crystal  space group  system  functional  remark  result  experimental value
MnCuCs2I5Cl  #42  two-up, one-down spin sequence  DFT (PBEsol)  -  calculated electronic band gap 0.48 eV  -
TaZr3C2  #6  -  r2SCAN+rVV10  -  electronic DOS in a window of about ±0.4 eV centered on the Fermi energy 0.659 states/eV per atom  -
Ga4Ta2Sc  #139  at the lattice parameters of ScV2Ga4  v2-sregTM  -  electronic DOS in a window of about ±0.2 eV centered on the Fermi energy 0.382 states/eV per atom  -
Sn2CuAg2Ni3  #6  -  r2SCAN meta-GGA  -  electronic DOS in a window of about ±0.2 eV centered on the Fermi energy 0.497 states/eV per atom  -
PbH3Br  Cmc21  at 7.5 GPa  rVV10  -  V/N 14.8 Å^3/atom  -
PdNi12Ag3  P4/mmm  -  PET-OMat-S (machine-learned potential)  -  c44 99.44 GPa; Poisson's ratio (Hill) 0.322; polycrystalline longitudinal elastic wave velocity vl 5.271 km s⁻¹; S-wave velocity of the polycrystalline material 2.704 km s⁻¹; Debye temperature from elastic constants 390.5 K  -
Cd2Cu3AsO6  #12  -  MACE-MPA-0 (machine-learned potential)  without LO-TO splitting  maximum zone-center phonon frequency (no LO-TO splitting) 617 1/cm  -
Y9Al3SO2  P-3m1  +0.75% uniaxial strain along [0001]  HSE06 hybrid DFT  -  electronic DOS in a window of about ±0.4 eV centered on the Fermi energy 0.559 states/eV per atom  -
SnInW6  #200  -  HSE06 hybrid DFT  doubtful: it includes the strain energy of another functional's geometry  ΔEf 0.41 eV atom⁻¹  -
ZnNi3La2Sb4  #115  uniaxial strain ε = +1% along [110]  DFT (PBEsol)  -  lattice constant a 4.532 Å; unit-cell parameter c 9.941 Å; volumetric mass density 8.185 g cm⁻³; average distance from each atom to its closest neighbor 2.694 Å; shortest Sb nearest-neighbour distance 2.478 Å; longest Sb–neighbour distance in the first coordination sphere 2.632 Å  -
CrNi3  P63/mmc  -  r2SCAN meta-GGA  not the ground state  total magnetic moment per atom 0.53 μB/atom  -
C7H6Cl4N2O2  #9  pressurized to 2 GPa  r2SCAN+D3(BJ)  doubtful: two programs disagree under rVV10  hole effective mass mh* harmonically averaged over directions 5.072 m_0  -
SnIn4Sc5  #123  at the lattice parameters of Sc5In4Ga  r2SCAN meta-GGA  -  calculated electronic band gap 0.00 eV  -
InGaB2P4  P1  -  DFT (PBEsol)  -  V/N 16.5 Å^3/atom  -
ScZn2AgSe4  #6  -  vdW-DF-C09  -  V/N 24.9 Å^3/atom  -
K2NiF4-type Ca2GeO4  #139  uniaxial [110] strain of +1.5%, laterally clamped  DFT (PBEsol)  -  E(ε) − E(0) 1.967 meV per atom; longitudinal stress in uniaxial tension (+) or compression (−) 3.560 GPa  -
SnPbSeTe  P4/nmm  +0.75% biaxial strain in the (001) plane  rev-vdW-DF2  -  E(ε) − E(0) 1.307 meV per atom; average in-plane normal stress (+ tensile, − compressive) 0.919 GPa  -
Au3NO3Se  #161  -  r2SCAN meta-GGA  -  V/N 15.8 Å^3/atom  -
Al2Cu3AgNi2  #160  -  optB88-vdW  -  calculated electronic band gap 0.00 eV  -
C4Br4S3  #2  -  HLE17  doubtful  hole effective mass mh* harmonically averaged over directions 3.999 m_0  -
Al4CuRu  #12  uniaxial strain ε = +1.5% along [100]  DFT (PBEsol)  -  V/N 13.9 Å^3/atom  -
ZnTl2F4  #139  (001)-plane biaxial strain: +1%  HSEsol  -  strong-absorption onset (α = 10 μm⁻¹) 5.072 eV; spectral reflectance at 589 nm 8.841 %; index of refraction at 589 nm 1.846; extinction coefficient k at 589 nm 0.000; index of refraction at 193 nm 1.972; extinction coefficient k at 193 nm 1.133  -
W  Pm-3n  -  LAK  -  calculated electronic band gap 0.00 eV  band gap 0 eV (β, a metal, no gap)
SnPb2S2Te  #156  -  SCAN  -  calculated electronic band gap 0.43 eV  -